Calculated properties

Compound  Space group  Case  Theory  Remark  Result
a Ge dangling bond (backed by three Ge) with added F near the interface of HfO2 on Ge(001)  -  0.4 Å into the Ge from interface 1, the upper (001) face of Ge against HfO2  HSE  one site in one model; the site was built around H, so may be tight; a lower structure may be missing; not checked against measurements  E(products) − E(reactants) for passivation by atom exchange with molecular F2, with εF at germanium midgap -3.93 eV; passivation reaction energy ΔEr (products minus reactants, HF source, 1/2 H2 by-product, EF at mid-gap of Ge) -1.03 eV
gas-phase reaction MoOBr4 + SiH4 → Mo(O)HBr3 + SiH3Br  -  -  r²SCAN-D4//PBE0-D3(BJ)  not checked against measurements  reaction enthalpy change, ΔH_rxn (298 K) -17.5 kJ/mol
reaction MoOF4(g) + 2 H2O(g) → Mo(s) + 3/2 O2(g) + 4 HF(g)  -  -  ωB97M-V with measured sublimation enthalpies  this method missed its lab check  ΔH(298 K) of reaction 6.98 eV
vacancy-compensated Sc-doped Pca2₁ ZrO2, Sc on 6.25% of cation sites and vacancies on 1.56% of O sites  -  (001) thin film, in-plane biaxial strain -3%, one Zr30Sc2O63 quasirandom supercell, homogeneous ferroelectric switching along the polar/spacer layer-exchange path  r²SCAN  the same calculation in r2SCAN+rVV10 missed its lab check; real films switch at far lower fields  Ec (intrinsic, max. path slope, forward) 9.2 MV/cm; Ec (intrinsic, max. path slope, backward) 7.3 MV/cm
the reaction BOC(CH3)(CHC(CH3)(O))* → acac* + B* on Ru(0001)  -  acac: acetylacetonate  rev-vdW-DF2  this method missed its lab check  activation barrier relative to the adsorbed reactant 1.25 eV
Al5Mo  R-3c, No. 167  Cl_i defect  RPBE + defect scattering theory  not checked against measurements; may not be converged with the cell's size  Δρ0,avg/c in the dilute limit 31.8 μΩ cm per at.%
the aqueous oxidation of the Si-C bond of Si(OH)3-CH3 (a cluster model of a low-k organosilicate) by HO2⁻  -  3 further explicit waters, etchant at 1 mol/L, multistep oxidation  ωB97M-V/SMD//B3LYP-D4  this method missed its lab check; probably too high, as this functional overestimates saddles with a long O-O bond  Gibbs energy of the second transition state relative to the separated reactants (C-O forms, Si-C breaks, O-O breaks and H transfer, 25 °C) 119.7 kJ/mol
5-cation-layer rutile (P42/mnm) TiO2(001) slab in vacuum  -  adsorbate-free  r²SCAN+rVV10  not checked against measurements  E_surf (mean of both faces) 2.06 J m-2; absolute vacuum-level difference between the two surfaces 0.00 eV
hafnium diboride  P6/mmm, No. 191  ruthenium diffusion via vacancies, at a Hf lattice site with a paired Hf vacancy, rich limits bounded by the pure elements or by spontaneously forming vacancies, no competing compounds included  optB86b-vdW on r²SCAN geometries  the same calculation in r2SCAN missed its lab check; may not be converged with the cell's size; a lower path may be missing; diffusion in real samples may be far faster  diffusion activation energy at the equilibrium vacancy concentration under Hf-rich conditions 9.57 eV; diffusion activation energy at the equilibrium vacancy concentration under B-rich conditions 6.44 eV
gas-phase proton-transfer reaction ZrF4 + HI → ZrF3I + HF  -  -  transition-state theory with Eckart tunneling on PBE0-D3(BJ)//ωB97X-D3(BJ)  the same calculation in ωB97M-V missed its lab check on rates  log10 k_HPL at 100 °C (k in cm³/molecule/s) -16.5; log10 k_HPL at 200 °C (k in cm³/molecule/s) -15.6; log10 k_HPL at 300 °C (k in cm³/molecule/s) -15.1; log10 k_HPL at 400 °C (k in cm³/molecule/s) -14.7
the gas-phase dissociative electron attachment e⁻ + NtBu → (CH3)2CN⁻ + CH3  -  parent molecule: tert-butylnitrene  B2GP-PLYP-D3(BJ)//ωB97X-D3(BJ)  not checked against measurements  thermodynamic energy threshold E_thr at 0 K 0.22 eV
the aqueous cleavage of the Sn-O bond of Sn(OH)3-OZn(OH)(H2O)2 (a cluster model of an oxide of In, Ga, Zn or Sn, such as IGZO or ITO) by HCl  -  3 further explicit waters, etchant at 1 mol/L, its parts already together, a path on which the metal first binds the new group  ωB97M-V/SMD//B3LYP-D4  this method missed its lab check; the change with temperature is unreliable; the metal has fewer neighbors than in many solids, so may react far more easily than its film; the metal may hold too few waters; ωB97M-V's barriers on metals are below measured ones; forms with a further bridge, which can be much lower, were left out  Gibbs free energy barrier at 80 °C (largest rise from the reactants or any preceding minimum) 63.9 kJ/mol; log10 of the Eyring rate constant per bond (s⁻¹) at 80 °C and 1 M preassociated etchant 3.4
reaction RhH(PF3)4* → RhH(PF3)3* + PF3* on Si-terminated MnP-type RhSi(011) (axes b < a < c) precovered with 5.1 I per nm²  -  1.58 nm² surface supercell  rev-vdW-DF2  the layer rearranges into a higher form than its reference, and a lower one may exist; the search may have missed a lower arrangement of the layer  Rh–P distance in the transition state, breaking bond 3.17 angstrom; abs(ν_imag) at the TS, rigid slab 56 cm-1; net Bader charge of the adsorbate at the transition state -0.18 e; ZPE difference between transition state and initial state -0.07 eV
gaseous SnCl3(OtBu)  -  name: (tert-butoxo)trichlorotin  ωB97M-V without VV10//ωB97X-D3(BJ)  -  electric dipole moment 2.63 D
gaseous SeO2⁺  -  doublet, cation of: selenium dioxide  ωB97X-D3(BJ)  -  zero-point energy 0.132 eV
Au  Fm-3m  off-center N on Au's site  PBEsol + defect scattering theory  -  residual resistivity per atomic percent in the dilute limit 10.6 μΩ cm per at.%